We ran r2SCAN+rVV10+SOC on the ordered Mg0.5Cd0.5Te(11-20) surface (R3m, no. 160) (t_film = 6.9 Å) (remark: doubtful: it includes the strain energy of another functional's geometry) and found that its surface energy is 0.43 J/m².

When InPd4BiSb2 (Imm2, no. 44) is calculated with PBEsol+DMFT, the largest lasting moment of a d shell in the paramagnet is 0.024 μB, the largest instantaneous moment of a d shell is 0.712 μB and the mass enhancement of the quasiparticles is 1.014.